Calculated properties

vdW-DF-C09 predicts that ZrTiClF5 (I4mm) (remark: not the ground state; doubtful: it includes the strain energy of another functional's geometry) has a formation energy of -3.21 eV per atom.